Simulation summary

Calculations on a (111)-oriented surface of CaTl3 [Pm-3m] (film 11.0 angstroms in thickness) with HSE06 yield a work function φ of 3.60 eV. Calculations on the (11-20) surface of Mn2ZnC [R-3m] (5.6 Å film) with r2SCAN (remark: doubtful) yield a work function φ of 4.09 eV. With PBEsol, we obtain for a (001)-oriented surface of TiMoAl4 [Imma] (film 12.1 angstroms in thickness) a work function φ of 4.30 eV. With r2SCAN, we obtain for a (110)-oriented surface of Sr5CaZn4 [P4/mmm] (film 5.4 angstroms in thickness) a work function φ of 2.64 eV.